Within r²SCAN, FeYbOSe [P63mc] is found to have a magnetization M of 0.00 Bohr magnetons per atom.

MnHgPoO6 [P312] was studied in r²SCAN, where its magnetization M equals 0.00 Bohr magnetons per atom.